Simulation summary

| Formula | System | Method | Nitrogen height increase Δh at 49.57 fs [Å] |
|---|---|---|---|
| free monolayer of h-BN | recoil ejection of N from the surface, kick 50° from the outward normal at a random open azimuth to the N atom, which has 3 N-B bonds to the surface and is outermost, 4.06 nm² cell at 0 K, one trajectory after a recoil of 21.58 eV | r2SCAN molecular dynamics | 3.55 |